Computed values

Li2MnSiSe4 (Pmn21) by r²SCAN => electron mass (along a) 0.99 m_e, electron mass (along b) 2.5 m_e, electron mass (along c) 4.2 m_e
Zn2GaPN4 (I-4) by r²SCAN => electron mass (in the ab plane) 0.30 m_e, electron mass (along c) 0.33 m_e
diindium trioxide (In2O3) (P63/mmc) by r²SCAN => electron mass (in the ab plane) 0.19 m_e, electron mass (along c) 0.18 m_e; vs experiment: In2O3 (Ia-3): electron mass 0.3 m_e (crystalline); In2O3 (cubic, Ia-3): electron mass 0.3 m_e
InTl2NaCl6 (I4/m) by r2SCAN+rVV10 => electron mass (in the ab plane) 0.84 m_e, electron mass (along c) 0.68 m_e